Computed values

1. potassium aluminate [No. 194]: r2SCAN+D3(BJ)-ATM calculated min. direct gap 5.477 eV
2. Zr$_3$Ti$_6$C$_2$N [No. 12]: r2SCAN cell volume per atom 15.6 Å³ per atom
3. BaAu$_2$P$_4$ [No. 70], +2% (010) biaxial strain: HISS (remark: without LO-TO splitting) highest-frequency Γ mode without LO–TO splitting 493 cm^-1
4. TaMoS$_3$Te [No. 156]: SCAN+rVV10 N(E) within ~0.2 eV of E$_F$ 0.439 states/eV per atom
5. Y2In2AlN5 [R-3m]: HSE06 calculated E$_g$ 2.50 eV
6. TiCo$_4$Pt [No. 216]: LDA N(E) within ~0.2 eV of E$_F$ 1.607 states/eV per atom, spin polarization ratio near the Fermi energy -69.49 %, maximum local spin moment 1.396 μB
7. Ga5AlP6 [P3m1]: PBEsol static dielectric constant ε$_0$ 12.3
8. K$_3$Ga$_3$S$_3$Te$_2$Se [No. 157]: LDA N(E) within ~0.4 eV of E$_F$ 0.782 states/eV per atom
9. HfAg$_2$In [No. 10]: r2SCAN (remark: doubtful) N(E) within ~0.2 eV of E$_F$ 0.425 states/eV per atom, ⟨v$_F$⟩ 5.692 10⁵ m/s, modulus of rigidity (Hill average) 24.11 GPa, VRH-averaged elastic modulus E 66.88 GPa, directionally averaged bare plasma frequency 4.887 eV, (ρλ)_avg over directions 14.94 10⁻¹⁶ Ω m²
10. GaP [P63/mmc]: RPA@r2SCAN energy relative to zinc blende 531.5 meV per atom
11. ScBiSb$_2$Se$_2$Te$_4$ [No. 6], (010) plane strained biaxially by +1.5%, remaining dimensions unchanged: rev-vdW-DF2 calculated min. direct gap 0.754 eV
12. Al$_3$As$_2$Sb [No. 186]: LAK (remark: doubtful: it includes the strain energy of another functional's geometry) formation energy -0.41 eV per atom
13. Mo3IrCuAl3 [P3m1]: HSE06 calculated E$_g$ 0.00 eV
14. Ga$_2$Al$_2$N$_3$P [No. 156], +2.4% [1$\bar{1}$00] uniaxial strain: PET-OMat-S (machine-learned potential) cell volume per atom 13.2 Å³ per atom
15. In2SbS [P4/mmm]: PBEsol cell volume per atom 24.7 Å³ per atom
16. Hf2Sn [P63/mmc]: HSE06 calculated E$_g$ 0.00 eV